Simulation summary

Q: What does PBEsol on rescaled r2SCAN geometries give for a free-standing 0.23 nm thick (110) film of WSi2 (I4/mmm) (1 atomic layer)?
A: The maximum atomic magnetic moment is 1.33 Bohr magnetons, the lowest site magnetic moment (largest moment taken as positive) is -0.02 Bohr magnetons and the summed site magnetic moments Σm_i per 3-atom cell is 1.29 Bohr magnetons.

Task: estimate the r2SCAN+rVV10 result for the etch step (*Si)2SiBr2 → the surface without it + SiBr2(g) (SiBr2 leaving; once the site has reacted with 1 Br2) on Si(100)-(2×1):Br with one Br on each dimer atom (cell area 1.18 nm²) (remark: this method missed its lab check on desorption; includes the strain of a crowded layer; one ligand starts as a bridge to another atom).
Answer: reaction energy with the separated products as the final state 0.78 eV

Q: What does r2SCAN+rVV10 give for a polar Pca2_1 Hf0.5Zr0.5O2(001) slab between the (110) faces of two molybdenum electrodes shorted together (8 cation planes thick, ordered alloy, bcc Mo strained to fit the film, abrupt single-domain model, polarization counted from cubic fluorite, polarized from bottom to top, with one O vacancy between cation planes 1 and 2 from the bottom, on a site that is threefold in the bulk, one per 79 Å², neutral cell, planes counted from the interface that the polarization points away from) (remark: not checked against measurements)?
A: The mean net Bader charge on the cations of cation layer 1 is 2.35 e, the mean net Bader charge on the cations of cation layer 2 is 2.66 e, the mean net Bader charge on the cations of cation layer 3 is 2.67 e, the mean net Bader charge on the cations of cation layer 4 is 2.67 e, the mean net Bader charge on the cations of cation layer 5 is 2.67 e and the mean net Bader charge on the cations of cation layer 6 is 2.67 e.

Q: What does r2SCAN-D4//ωB97X-D3(BJ) give for gaseous RuF(CO) (name: carbonylfluororuthenium) (remark: the doublet is spin-contaminated, so the true gap may differ much)?
A: The ΔE_el(quartet → doublet) is 0.39 eV.

Task: estimate the transition-state theory on PBE0-D3(BJ)//ωB97M-V result for the gas-phase reaction WCl6 + SiH4 → WHCl5 + SiH3Cl (remark: not checked against measurements).
Answer: decadic logarithm of the rate per molecule (s⁻¹) at T = 200 °C with 100 Pa of the co-reactant -6.3, decadic logarithm of the rate per molecule (s⁻¹) at T = 300 °C with 100 Pa of the co-reactant -4.5 and decadic logarithm of the rate per molecule (s⁻¹) at T = 400 °C with 100 Pa of the co-reactant -3.1

Q: What does B2GP-PLYP-D3(BJ)//ωB97X-D3(BJ) give for the gas-phase ion-pair formation e⁻ + HNC → NH⁻ + C⁺ + e⁻ (parent molecule: hydrogen isocyanide) (remark: not checked against measurements)?
A: The minimum energy thermochemically required for the reaction at 0 K is 20.04 eV.

Task: estimate the DFT-r2SCAN result for an O atom (bonded to 2 In and 1 Ga; 2.61 Å from the defect) at interstitial H (charge +1; as a hydroxyl; nearest metals Ga at 2.3 Å, Ga at 2.5 Å, In at 2.7 Å, In at 3.1 Å and In at 3.3 Å) in amorphous In-Ga oxide (In:Ga = 2:1) (remark: not checked against measurements; a learned potential made the glass; includes a lasting rearrangement of the glass; without the cell's charged background, about 0.2 eV higher per unit of positive charge; with the core hole its sign may differ).
Answer: initial-state chemical shift of the O 1s binding energy from its mean in the defect-free film -0.30 eV and initial-state O 1s core-level binding energy shift relative to the same atom in the defect-free structure -0.12 eV

Task: estimate the r2SCAN + harmonic transition-state theory result for F diffusing interstitially in TaN (P-6m2, No. 187) (along [001], the fastest diffusion direction) (remark: not checked against measurements; a lower path may have been missed).
Answer: log₁₀ D (D in m²/s) at 100 °C -57.5, log₁₀ D (D in m²/s) at 400 °C -34.5, log₁₀ D (D in m²/s) at 800 °C -23.9, Arrhenius activation energy E_a of diffusion at 400 °C 3.82 eV and log10 D_0 (D_0 in m²/s, T = 400 °C) -5.9

Task: estimate the DFT-r2SCAN result for N dopant on the C sublattice at the Si-core Lomer dislocation (pure edge) in SiC (F-43m, No. 216) (Burgers vector 1/2⟨110⟩, line along ⟨110⟩, glide plane (001), core structure: 5/7 ring, one defect per 12.3 Å of line) (remark: this method missed its lab check in Si; the crystal between the cell's cores is strongly sheared).
Answer: segregation energy to the dislocation for charge state +1, sign chosen so that positive means attraction 0.62 eV

Task: estimate the RPBE result for ordered C-for-Ga substitution (1 per 8 Ga sites) in GaAs (F-43m, No. 216) (neutral Ga7CAs8 supercell, space group F-43m).
Answer: average lattice constant a (per host unit cell) 5.699 angstrom

Q: What does DFT-r2SCAN give for Al substituting for Ru at the coincidence interface of RuAl(110) with Si-terminated 3C-SiC(111) (one antisite atom per 1.64 nm², matched at 13:20 surface cells, rotated by 16.1°, SiC strained by 0.8% and -1.3%) (remark: not checked against measurements; an idealized interface, with no sites tried inside the SiC; the host has moments that may be an artifact)?
A: The segregation energy at the most stable site, relative to a substitutional site in bulk RuAl (negative = favorable segregation) is -0.42 eV.

Task: estimate the HSE06+rVV10 on r2SCAN+rVV10 geometries result for a single Na atom adsorbed on a free-standing 1H-MoS2 monolayer containing one substitutional Nb at one Mo site (remark: not checked against measurements).
Answer: activation energy for penetration of the sheet from the site where it lands 9.21 eV

Task: estimate the HSE06 at r2SCAN's lattice result for N on O's site next to Zn on In's site in bixbyite In2O3 (Ia-3) (charge +1, C1 symmetry, local vibrational mode: the only one, mainly a stretch of O-N) (remark: its lab check passed, but had no case like this).
Answer: harmonic frequency ω 1099 cm⁻¹

Task: estimate the DFT-r2SCAN result for an O atom (bonded to 2 In and 1 Zn; 3.81 Å from the defect) at interstitial H (charge +1; as a hydroxyl; nearest metals Ga at 2.4 Å, In at 2.5 Å, In at 2.7 Å, In at 2.9 Å and In at 3.0 Å) in amorphous InGaZnO4 (remark: not checked against measurements; a learned potential made the glass; without the cell's charged background, about 0.2 eV higher per unit of positive charge; with the core hole its sign may differ).
Answer: initial-state chemical shift of the O 1s binding energy from its mean in the defect-free film -0.21 eV and initial-state O 1s core-level binding energy shift relative to the same atom in the defect-free structure 0.32 eV

Q: What does r2SCAN-D4//PBE0-D3(BJ) give for the gas-phase reaction ZrPh(OMe)3 → Zr(OMe)3 + Ph (remark: not checked against measurements)?
A: The bond-breaking enthalpy at 298 K is 312.8 kJ/mol.

Task: estimate the HSE06 ΔSCF on r2SCAN geometries result for substitutional Ti on the La site in hexagonal La2O3 (charge +1, atom: O with 5 La at 2.43 to 2.81 Å, 3.5 Å from the defect) (remark: such values missed their lab check).
Answer: O 1s core-level shift relative to the same site in the perfect crystal -0.18 eV and O 1s core-level shift with respect to the site-averaged pristine bulk value -0.44 eV

Q: What does DD-RSH-CAM give for substitutional Na on the B site in h-BN (remark: a charge may not be stable)?
A: The transition level ε(+/0) measured from the VBM is 1.35 eV, the transition level ε(+/0) measured down from the CBM is 5.38 eV, the transition level ε(0/−) measured from the VBM is 3.54 eV, the transition level ε(0/−) measured down from the CBM is 3.19 eV, the transition level ε(−/2−) measured from the VBM is 4.14 eV and the transition level ε(−/2−) measured down from the CBM is 2.59 eV.

Q: What does TASK give for Cu2LiGe (Fm-3m, No. 225) (remark: not checked against measurements)?
A: The ρλ at constant λ is 9.38 ×10⁻¹⁶ Ω m².

Q: What does ωB97M-V//ωB97X-D3(BJ) give for the gas-phase dissociation SiMe3(NC4H8) → SiMe3 + NC4H8 (ligand: pyrrolidino) (remark: not checked against measurements)?
A: The BDE at 0 K is 4.12 eV.

Q: What does TASK give for an O vacancy near the interface of amorphous HfO2 on amorphous Al2O3 (0.5 Å into the amorphous HfO2 from interface 2, at a site bonded to 1 Al + 3 Hf) (remark: one site in one model; not converged with the cell's size; the same calculation in HSE06 missed its lab check)?
A: The thermodynamic transition level ε(0/-2) relative to the valence band maximum of amorphous HfO2 is 3.62 eV.

Q: What does ωB97M-V//ωB97X-D3(BJ) give for the protonolysis reaction GeH4(g) + CH3OH(g) → GeH3OCH3(g) + H2(g)?
A: The Eckart-barrier tunneling enhancement factor at the highest saddle point at 100 °C is 4, the Eckart-barrier tunneling enhancement factor at the highest saddle point at 200 °C is 2.2, the Eckart-barrier tunneling enhancement factor at the highest saddle point at 300 °C is 1.7 and the Eckart-barrier tunneling enhancement factor at the highest saddle point at 400 °C is 1.4.

Q: What does PBEsol ΔSCF on r2SCAN+rVV10 geometries give for a C atom (bonded to H, 2 C and Zr) of intact adsorbed ZrCp(NMe2)3 on clean (0001) face of Al2O3 in the alpha phase (adsorption density 0.73 nm⁻²) (remark: its lab check passed, but had no case like this; partly dissociated, with a bond stretched by over 18%; at best metastable, as a reacted form is lower)?
A: The C 1s XPS binding energy referred to the vacuum level of the surface before adsorption and calibrated to a single measured peak is 289.45 eV.

Q: What does r2SCAN+rVV10 on r2SCAN geometries give for amorphous SiO2 (densified) containing one interstitial Cu atom (charge state q = +2, electron chemical potential at midgap, average over the cells' most stable sites) (remark: not checked against measurements; the glass is a bond-switching model)?
A: The E_sol (ref. bulk Cu) is 4.43 eV and the solution energy relative to a free Cu atom is 0.29 eV.

Task: estimate the ωB97M-V/SMD//B3LYP-D4 result for the intermediate in the aqueous cleavage of the Si-O bond of Si(C3H7)(OH)2-OSiH3 (a cluster model of a low-k film or a silane's monolayer) by HF2⁻ (3 further explicit waters, etchant at 1 mol/L, associative path; at this point: adduct).
Answer: WBI of the Si–O bond to the leaving group 0.69, IAO net charge q(Si) of the central atom 1.81 e, IAO charge on the leaving O -1.01 e and WBI of the newly formed Si–F bond 0.46

Task: estimate the RPA+rSE@PBEsol//r2SCAN+rVV10 result for NH3 adsorbed on amorphous HfO2 with 6.7 F per nm² (coverage 0.84 per nm², intact) (remark: not checked against measurements; one small patch, and a learned potential made the glass; the surface is metastable, as it has a lower form; a bond of the surface opens).
Answer: adsorption energy (negative if bound) -1.53 eV

Task: estimate the DFT (LDA) result for a bilayer of α-In2Se3 (fourfold side down) on α-In2Se3 (fourfold side up) midway between AcBbA BcCaB and AcBbA CaAbC stacking (layers pressed together at 2 GPa, registry given from bottom to top, anions as capital letters) (remark: not checked against measurements; a layer's own planes slip at some shifts, so it may keep its form only by symmetry).
Answer: energy (enthalpy) relative to AcBbA BcCaB stacking 46.29 meV per unit cell and interlayer spacing d (between the facing atomic planes) 2.770 angstrom

Task: estimate the r2SCAN+rVV10 result for polar orthorhombic ZrO2 (space group 29) with cation-site Fe at 12.5% and compensating O vacancies on 3.12% of the O sublattice (fully relaxed at zero stress, one Zr28Fe4O62 special quasirandom structure, uniform switching path that exchanges the polar and spacer layers).
Answer: average anion displacement during polarization switching, measured against the cations 0.476 angstrom and average dynamical charge per anion along the switching path -1.96 e

Task: estimate the r2SCAN+rVV10 result for one Ni atom on a free-standing octahedral (1T) TiS2 monolayer missing one S atom from its upper face (remark: not checked against measurements).
Answer: activation energy for passing through the sheet from above, starting from the landing site 1.25 eV and out-of-plane diffusion barrier across the sheet from the bottom side, from the landing site 1.83 eV

Q: What does binary-encounter-Bethe (BEB) theory on Hartree-Fock orbitals with an ωB97M-V threshold give for gaseous ZnMe2(OMe2) (name: (dimethyl ether)dimethylzinc) (remark: not checked against measurements)?
A: The total electron-impact ionization cross section at 70 eV is 16.1 Å², the total electron-impact ionization cross section at 100 eV is 15.9 Å², the total electron-impact ionization cross section at 200 eV is 13.1 Å², the total electron-impact ionization cross section at 500 eV is 8.04 Å² and the total electron-impact ionization cross section at 1000 eV is 5.01 Å².

Q: What does r2SCAN+rVV10 give for a pseudomorphic Ag overlayer on single-layer WSe2 (2 ML film)?
A: The work function Φ is 4.28 eV, the shortest interfacial bond length to substrate Se is 2.70 angstrom, the Bader charge per atom in the first layer is 0.06 e, the unsigned Hirshfeld spin moment per atom in the outermost layer is 0.00 Bohr magnetons and the d-band center (ε_d) of the topmost layer relative to E_F is -4.16 eV.

Task: estimate the HISS result for an N dangling bond (backed by two Ga and one Al) near the interface of Si3N4 on the polar faces of Al0.25Ga0.75N (0.9 Å into the Al0.25Ga0.75N from interface 2, the N face, (000-1), of Al0.25Ga0.75N against Si3N4, total charge 0, reaction: N• + H2 → N-H + H) (remark: one path at one site in one model; the released atom ends up bonded, not free; an end point may not be fully relaxed; the path dips below its end; not checked against measurements).
Answer: reaction energy, ΔE -0.56 eV

Task: estimate the ωB97M(2)//PBE0-D3(BJ) result for the gas-phase reaction IrF2 → IrF + F (remark: not checked against measurements; spin-orbit coupling is treated only roughly).
Answer: bond-breaking enthalpy at 298 K 494.7 kJ/mol